First-principles data

r²SCAN on r²SCAN+rVV10 geometries predicts that a freestanding (001)-oriented ZrO₂ thin film 6 cation layers thick, cut from the ferroelectric orthorhombic Pca2_1 phase (c polar, 53 Å² 1×2 cell, 2 × (OH⁻ on the P+ surface, H⁺ on the P− surface), 2 Gd replacing Zr in the outermost cation layer at P+, 1 oxygen vacancy per cell) (remark: not checked against measurements; includes a lasting rearrangement of the host; sensitive to the arrangement of H) has a change in E_vac(positive polar face) − E_vac(negative polar face) due to doping of 0.10 eV.
PBEsol on r²SCAN+rVV10 geometries gives a freestanding (100)-oriented Hf₀.₅Zr₀.₅O₂ thin film 6 cation layers thick, cut from the ferroelectric orthorhombic Pca2_1 phase (polar c axis, Hf/Zr ordered in alternate planes, 1 × 2 lateral cell, clean slab, 1 substitutional Ba at Hf sites with 1 vacant O site per 51 Å² cell, dopants in the middle of the slab) (remark: not checked against measurements; its sign can depend on which middle layer the dopants took) a ΔE_vac(doped) − ΔE_vac(undoped), both taken as the originally higher-E_vac face minus the originally lower one of -0.78 eV.
PBEsol on r²SCAN+rVV10 geometries gives a freestanding (111)-oriented Hf₀.₅Zr₀.₅O₂ thin film 6 cation layers thick, cut from the ferroelectric orthorhombic Pca2_1 phase (polar axis c, Hf and Zr in alternate planes, with 1 × (OH⁻ added on the positive face and H⁺ added on the negative face), doped with 2 N for O and 1 O vacancy per 45 Å² cell, dopants in the middle layers) (remark: not checked against measurements; sensitive to the arrangement of H; its sign can depend on which middle layer the dopants took) a change in E_vac(positive polar face) − E_vac(negative polar face) due to doping of 0.10 eV.
r²SCAN+rVV10 gives a freestanding (001)-oriented ZrO₂ thin film 6 cation layers thick, cut from the ferroelectric orthorhombic Pca2_1 phase (polar axis c, 1×2 cell, with 2 × (OH⁻ added on the positive face and H⁺ added on the negative face), doped with 1 N for O and 1 F for O per 53 Å² cell, dopants in the middle layers) (remark: not checked against measurements; sensitive to the arrangement of H; its sign can depend on which middle layer the dopants took) a change in E_vac(positive polar face) − E_vac(negative polar face) due to doping of -0.13 eV.
PBEsol on r²SCAN+rVV10 geometries gives a freestanding (1̄11)-oriented monoclinic Hf₀.₅Zr₀.₅O₂ (P21/c) thin film with a thickness of 6 cation layers (Hf and Zr in alternate planes, with 2 H2O taken up on each face, doped with 1 Ti for Hf per 44 Å² cell, dopants in the outermost cation layer at the face with the higher vacuum level before doping) (remark: not checked against measurements; sensitive to the arrangement of H) a ΔE_vac(doped) − ΔE_vac(undoped), both taken as the originally higher-E_vac face minus the originally lower one of 0.11 eV.
r²SCAN on r²SCAN+rVV10 geometries predicts that a free-standing (001) film of 6 cation layers cut from polar orthorhombic (Pca21) Hf0.5Zr0.5O2 (polar axis c, Hf and Zr in alternate planes, 1×2 cell, with 2 × (OH⁻ added on the positive face and H⁺ added on the negative face), doped with 1 Ca for Hf and 1 O vacancy per 53 Å² cell, dopants in the outermost cation layer at the polarization's negative face) (remark: not checked against measurements; sensitive to the arrangement of H) has a change in E_vac(positive polar face) − E_vac(negative polar face) due to doping of -0.82 eV.
LDA on r²SCAN+rVV10 geometries predicts that a freestanding (1̄11)-oriented monoclinic HfO₂ (P21/c) thin film with a thickness of 6 cation layers (with 2 H2O taken up on each face, doped with 2 N for O and 1 O vacancy per 44 Å² cell, dopants in the outermost cation layer) (remark: not checked against measurements; sensitive to the arrangement of H) has an E_vac offset change vs. undoped film (dopant-side face − far face) of -0.79 eV.
r²SCAN on r²SCAN+rVV10 geometries predicts that a freestanding (001)-oriented Hf₀.₅Zr₀.₅O₂ thin film 6 cation layers thick, cut from the ferroelectric orthorhombic Pca2_1 phase (polar axis c, Hf and Zr in alternate planes, 1×2 cell, with 2 × (OH⁻ added on the positive face and H⁺ added on the negative face), doped with 1 Ta for Hf and 1 N for O per 53 Å² cell, dopants in the outermost cation layer at the polarization's positive face) (remark: not checked against measurements; includes a lasting rearrangement of the host; sensitive to the arrangement of H) has a change in E_vac(positive polar face) − E_vac(negative polar face) due to doping of -0.44 eV.
PBEsol on r²SCAN+rVV10 geometries gives a freestanding (1̄11)-oriented monoclinic Hf₀.₅Zr₀.₅O₂ (P21/c) thin film with a thickness of 6 cation layers (Hf and Zr in alternate planes, with 2 H2O taken up on each face, doped with 2 Y for Hf and 1 O vacancy per 44 Å² cell, dopants in the middle layers) (remark: not checked against measurements; sensitive to the arrangement of H; its sign can depend on which middle layer the dopants took) a ΔE_vac(doped) − ΔE_vac(undoped), both taken as the originally higher-E_vac face minus the originally lower one of -0.18 eV.
LDA on r²SCAN+rVV10 geometries gives a freestanding (010)-oriented HfO₂ thin film 6 cation layers thick, cut from the ferroelectric orthorhombic Pca2_1 phase (polar axis c, 2×1 cell, bare, doped with 1 La for Hf and 1 interstitial H per 53 Å² cell, dopants in the middle layers) (remark: not checked against measurements; its sign can depend on which middle layer the dopants took) a ΔE_vac(doped) − ΔE_vac(undoped), both taken as the originally higher-E_vac face minus the originally lower one of -0.66 eV.
LDA on r²SCAN+rVV10 geometries gives a freestanding (001)-oriented ZrO₂ thin film 6 cation layers thick, cut from the ferroelectric orthorhombic Pca2_1 phase (c as the polar axis, per 1×2 cell of area 53 Å²: 1 Ba replacing Zr in the innermost layers, 1 O missing, negative surface decorated with 2 H⁺ and positive surface with as many OH⁻) (remark: not checked against measurements; sensitive to the arrangement of H; its sign can depend on which middle layer the dopants took) a change in E_vac(positive polar face) − E_vac(negative polar face) due to doping of -0.27 eV.
PBEsol on r²SCAN+rVV10 geometries predicts that a freestanding (1̄11)-oriented monoclinic HfO₂ (P21/c) thin film with a thickness of 6 cation layers (2 H₂O per face per 44 Å² cell, 2 Gd_Hf and 1 O vacancy, second-layer cation dopants) (remark: not checked against measurements; sensitive to the arrangement of H) has an E_vac offset change vs. undoped film (dopant-side face − far face) of -0.36 eV.
r²SCAN+rVV10 gives a free-standing (101) film of 6 cation layers cut from tetragonal (P42/nmc) ZrO2 (indexed on a 3.6 × 3.6 × 5.2 Å cell, with 2 H2O taken up on each face, doped with 1 Al for Zr and 1 interstitial H per 45 Å² cell, dopants in the outermost cation layer) (remark: not checked against measurements; sensitive to the arrangement of H) an E_vac offset change vs. undoped film (dopant-side face − far face) of 0.29 eV.